- hexagonal NiSe: PBEsol+DMFT largest long-lived d-shell local moment in the paramagnetic state 0.175 Bohr magnetons, maximum instantaneous local moment of a d shell 1.058 Bohr magnetons, m*/m_band 1.505
- Mn3FeNi12 (space group Cmmm), neutral H interstitial, 32-atom cell, from the pure elements: r²SCAN E_form 0.05 eV
- Heusler DyPd₂Sn, substitutional In on the Sn site, sublattice concentration 1/8: GGA-PBEsol (remark: doubtful: the cells may be in different spin or electronic states, so their differences needn't come from the stated change) mean density of states in a window of roughly ±0.4 eV centred on EF 1.638 states/eV per atom, spin polarization near the Fermi level -69.85 %, total spin moment per cell 38.52 Bohr magnetons
- CuAlBr4 (space group P-42c), Sn substituting for Al, 1 in 4: r²SCAN unit-cell parameter c 10.65 Å, average distance from the impurity site to the 4 nearest atoms 2.690 Å, ΔV_atom/V_atom 3.351 %
- Ir₂AuZn₃ (space group Cmmm), neutral vacancy on the Ir sublattice, 24-atom supercell, elemental reference states: PET-MAD-S 1.6 (machine-learned potential) E_form 0.40 eV
- (11-20)-oriented SrCuO₆I surface (space group P312), slab thickness = 10.3 Å: r2SCAN+D4 (remark: doubtful: it includes the strain energy of another functional's geometry) surface energy 1.32 J m-2
- Zr3Ge (space group I-4), Nb substituting for Zr (13-fold site), 4.17% Nb: r²SCAN mean density of states in a window of roughly ±0.4 eV centred on EF 0.891 states/eV per atom
- Ta₂V₂C₃ (space group P-1): r²SCAN mean density of states in a window of roughly ±0.4 eV centred on EF 0.474 states/eV per atom
- Nb₆Mo₅Ge (space group Immm): r²SCAN volume 16.7 Å³/atom
- Ta3VPd4 (space group I4mm): PET-OMat-S (machine-learned potential) volume 16.2 Å³/atom
- (11-20)-oriented BaAgSi surface (space group P6₃/mmc), slab thickness = 10.9 Å: GGA-PBEsol surface energy 0.84 J m-2
- Ti3TaMn2 (space group P4/mmm): GGA-PBEsol bulk elastic modulus 179 GPa